tetragonal lutetium nickel borocarbide [I4/mmm, no. 139] | rev-vdW-DF2 | volume: 10.5 Å³/atom